DFT results

According to rev-vdW-DF2, an ordered monolayer of the amine C6H7N (R-NH2 → RNH2*, R = phenyl) on clean rutile TiO₂ (110) surface (coverage 3.49 molecules nm⁻², 2 per surface cell) (remark: sensitive to the slab's thickness) has an average number of bonds between adsorbate and surface, N_b of 1 per molecule and an average adsorbate–substrate bond length d(N–Ti) of 2.36 Å. At the rev-vdW-DF2 level, an ordered monolayer of the carboxylic acid C7HF5O2 (R-COOH → RCOO* + H*, R = pentafluorophenyl, H* on a surface anion) on clean GaN(101̄0) surface (coverage 4.06 molecules nm⁻², 2 per surface cell) shows an average number of bonds between adsorbate and surface, N_b of 1.5 per molecule and an average adsorbate–substrate bond length d(O–Ga) of 1.96 Å.